We ran r2SCAN+rVV10 on a parallel bilayer of Bi2Te3 with its upper layer shifted 1/6 of the cell's long diagonal from AbCaB BcAbC stacking (sites lettered from the bottom, anions in capitals, AbCaB CaBcA is at 1/3) (remark: not checked against measurements) and found that its energy relative to AbCaB CaBcA stacking is 93.40 meV per unit cell and its distance from the top atomic plane of the lower layer to the bottom atomic plane of the upper layer is 3.634 Å.
When a parallel bilayer of Bi2SeTe2 midway between AbCaB CaBcA and AbCaB AbCaB stacking (sites lettered from the bottom, anions in capitals) is calculated with HSE06-D3(BJ) on r2SCAN+rVV10 geometries (remark: not checked against measurements; sensitive to the layer spacing, which this method didn't relax), the energy relative to AbCaB CaBcA stacking is 72.26 meV per unit cell.